Simulation summary

At the r2SCAN level, Al2CuIr2VTi2 (P-4m2) shows a Re εr at 633 nm wavelength of 15 and an imaginary part of the dielectric function at 633 nm of 21.

According to r2SCAN, FeMg2Y2 (I4/mmm) has a mean Bader charge on yttrium atoms of 1.22 e, a mean Bader charge on magnesium atoms of -0.35 e and a mean Bader charge on iron atoms of -1.74 e.

According to r2SCAN, Rb3Ag2CeCl9 (P-3m1) has a r²SCAN energy gap without spin-orbit interaction of 0.18 eV.

At the r2SCAN level, Sn4RhNi2 (R-3m) shows a Ni 3d PDOS per atom integrated over occupied states of 8.9, a mean energy of the filled nickel 3d states measured from the Fermi level of -2.01 eV, a Rh 4d PDOS per atom integrated over occupied states of 8.5, a mean energy of the filled rhodium 4d states measured from the Fermi level of -2.39 eV, a Sn 5s PDOS per atom integrated over occupied states of 1.5 and a mean energy of the filled tin 5s states measured from the Fermi level of -7.50 eV.

According to r2SCAN+rVV10, WTa2Te6 (C2/m) has an elastic stiffness constant C46 of 15.7 GPa.

According to r2SCAN, GaNbY (P4/nmm) has a volume of 22 Å³/atom.

According to r2SCAN, In4Rh2LaSr (Amm2) has a mean imaginary part of the interband dielectric function from 800 to 2500 nm of 29.

According to r2SCAN+rVV10, Am2LiBr6 (C2/m) has a volume of 32 Å³/atom.